{"compound": "In3Ga3SbAs5", "space_group": "Pmm2", "method": "r²SCAN", "density [g/cm³]": 5.472, "mean distance to the nearest neighbour [Å]": 2.539, "lattice constant a [Å]": 4.214, "lattice constant b [Å]": 12.61, "lattice constant c [Å]": 5.994, "mean distance from the Sb site to its 4 nearest neighbours [Å]": 2.695}
{"compound": "KNaBa2Br6", "space_group": "R3", "system": "(0001) plane strained biaxially by +0.75%", "method": "HISS", "calculated smallest direct gap [eV]": 6.138}
{"compound": "InAl4As4Sb", "space_group": "I-4m2", "method": "HSE", "calculated smallest direct gap [eV]": 1.661}
{"compound": "SrGdO4", "space_group": "Cm", "method": "GGA-PBEsol", "density [g/cm³]": 5.812, "mean distance to the nearest neighbour [Å]": 1.939, "lattice constant a [Å]": 6.788, "lattice constant b [Å]": 3.897, "lattice constant c [Å]": 6.713, "β of the conventional cell [°]": 96.29}
{"compound": "Hf3NbN4", "space_group": "Pmm2", "method": "GGA-PBEsol", "lowest optical phonon at the zone centre (negative if imaginary) [cm⁻¹]": 102.7, "electron-phonon coupling constant λ": 0.670, "electrons' mean free path at 300 K [nm]": 2.630}
{"compound": "In3AuP4", "space_group": "I-42m", "method": "GGA-PBEsol", "lowest optical phonon at the zone centre (negative if imaginary) [cm⁻¹]": 55.42}
{"compound": "Mg2MnI6", "space_group": "C2/m", "method": "rVV10", "shear modulus (Hill average) [GPa]": 10.34, "Young's modulus (Hill average) [GPa]": 26.51, "largest spin moment on one atom [μB]": 4.520, "Poisson's ratio (Hill average)": 0.282}
{"compound": "SrSn2Sb2", "space_group": "R-3m", "method": "GGA-PBEsol", "volume [Å³/atom]": 36}
{"compound": "Te2O2I7F", "space_group": "P1", "method": "DD-r²SCANH", "calculated smallest direct gap [eV]": 2.288}
{"compound": "LaInO", "space_group": "P4/nmm", "method": "r²SCAN+rVV10", "volume [Å³/atom]": 24}
{"compound": "LaAlCO", "space_group": "P63mc", "method": "evGW0@r²SCAN", "calculated band gap [eV]": 2.1}
{"compound": "K2ThSnS4", "space_group": "P2/m", "method": "vdW-DF-cx", "hole mass (harmonic mean over directions) [m_e]": 0.597}
{"compound": "Ag3BiSe4", "space_group": "C2/m", "method": "GGA-PBEsol", "remark": "without LO-TO splitting", "top optical phonon [cm-1]": 195}
{"compound": "TaAsSe", "space_group": "Pbcm", "method": "r²SCAN", "lowest optical phonon at the zone centre (negative if imaginary) [cm⁻¹]": 75.58}
{"compound": "Ba3MoO6", "space_group": "C2/m", "system": "(010) plane strained biaxially by +1%", "method": "HSE", "calculated smallest direct gap [eV]": 3.678}
{"compound": "SnPtS4", "space_group": "P-3m1", "system": "under 2 GPa", "method": "optB88-vdW", "calculated smallest direct gap [eV]": 1.334}
{"compound": "LiSc2TaO6", "space_group": "P21/c", "method": "HSE", "calculated band gap [eV]": 5.6}
{"compound": "ReAgF6", "space_group": "R-3", "method": "GGA-PBEsol", "remark": "without LO-TO splitting", "top optical phonon [cm-1]": 643}
{"compound": "LiThNSe", "space_group": "R-3m", "method": "GGA-PBEsol", "lowest optical phonon at the zone centre (negative if imaginary) [cm⁻¹]": 82.52, "mean electronic relative permittivity": 6.857, "long-wavelength refractive index (mean over directions)": 2.619, "birefringence (extraordinary less ordinary index)": -0.046}
{"compound": "Cs2CaSe2", "space_group": "Ibam", "method": "GGA-PBEsol", "hole mass (harmonic mean over directions) [m_e]": 1.042, "shear modulus (Hill average) [GPa]": 5.38, "Young's modulus (Hill average) [GPa]": 14.65, "Poisson's ratio (Hill average)": 0.361, "longitudinal speed of sound in a polycrystal [km/s]": 2.547}
{"compound": "Fe2Co3Sn", "space_group": "P-3m1", "method": "HSEsol", "bulk modulus [GPa]": 188}
{"compound": "KAlSiO4", "space_group": "I-4", "method": "HSE", "calculated smallest direct gap [eV]": 6.469}
{"compound": "CsNaZn2P2", "space_group": "P4mm", "method": "DFT-LDA", "energy of formation [eV/atom]": -0.4}
{"compound": "Na2CaPbBr6", "space_group": "R3", "method": "LC-ωPBE+SOC", "remark": "without LO-TO splitting", "top optical phonon [cm-1]": 187}
{"compound": "V5RuGa2", "space_group": "P-4m2", "method": "WC", "density of states within about 0.2 eV of the Fermi level [states/eV per atom]": 1.117}
{"compound": "CsK2P", "space_group": "Fm-3m", "method": "r²SCAN", "remark": "doubtful", "hole mass (harmonic mean over directions) [m_e]": 0.978}
{"compound": "GeSi2C2Sn", "space_group": "I-4m2", "method": "PET-OMat-S (machine-learned potential)", "lowest optical phonon at the zone centre (negative if imaginary) [cm⁻¹]": 129.1}
{"compound": "wurtzite gallium arsenide", "system": "(11-20) plane strained biaxially by -3%", "method": "GFN1-xTB (tight binding)", "energy relative to the unstrained cell [meV/atom]": 14.83, "mean in-plane stress, positive in tension [GPa]": -3.298}
{"compound": "InBSb2", "space_group": "P-4m2", "method": "HSE", "remark": "without LO-TO splitting", "top optical phonon [cm-1]": 523}
{"compound": "MgCo5", "space_group": "P-62m", "system": "on the lattice of MgRh5", "method": "PET-OMat-S (machine-learned potential)", "remark": "doubtful: a control may not isolate what it is meant to, or may not be quite as described; without LO-TO splitting", "top optical phonon [cm-1]": 299}
{"compound": "Bi2TeSe2", "space_group": "C2/m", "method": "DFT-LDA", "remark": "doubtful: it includes the strain energy of another functional's geometry", "energy of mixing from Bi2Te3 and Bi2Se3 in the R-3m structure [meV/atom]": -6.292}
{"compound": "MgZnSSe", "space_group": "P-4m2", "system": "+3% equibiaxial strain in (001), other strain components zero", "method": "PET-OMAD-S (machine-learned potential)", "energy relative to the unstrained cell [meV/atom]": 14.96, "mean in-plane stress, positive in tension [GPa]": 3.347}